First-principles data

crystal  space group  case  functional  remark  result
Cd2CrO4  Pbam  -  r2SCAN  -  magnetic moment 0.00 Bohr magnetons per atom
KLaTi2O6  Fm-3m  -  r2SCAN  -  incompressibility 197 GPa
ZrTe2  -  sheet, +0.75% biaxial strain in its plane  PBEsol  without LO-TO splitting  top zone-centre optical mode 215 cm^-1
Ga2AsSb  P3m1  on the lattice of In2AsSb  PET-MAD-S 1.6 (machine-learned potential)  -  frequency of the lowest Γ-point optical mode (negative values denote imaginary frequencies) 62.29 cm^-1
SrBeO2  Cmcm  -  MACE-MPA-0 (machine-learned potential)  -  V/N 11.5 A^3/atom
GaAl2BN4  Pm  -  PBE  -  me* 0.31 m0
Ca6AuSiN2  Fm-3m  same cell size and shape as Ca6SiGeN2  r2SCAN  -  avg. NN distance rNN 2.592 Å; Au-site bond length averaged over the 12 nearest neighbours 3.385 Å
Ca3LaCr2O8  Amm2  -  r2SCAN  -  magnetic moment 0.04 Bohr magnetons per atom
Be2TaScSi2  P-3m1  at 4 GPa  PBEsol  -  V/N 13.1 A^3/atom
Li2HgSn  F-43m  -  PBEsol  -  directionally averaged resistivity–mean free path product 41.73 10⁻¹⁶ Ω m²
NiCoF2Cl2  Cmmm  -  MACE-MPA-0 (machine-learned potential)  -  frequency of the lowest Γ-point optical mode (negative values denote imaginary frequencies) 112.6 cm^-1
As4S3Te3  Immm  same cell size and shape as Sb4S3Te3  LDA  doubtful: a control may not isolate what it is meant to, or may not be quite as described  avg. NN distance rNN 2.643 Å; As-site bond length averaged over the 6 nearest neighbours 2.951 Å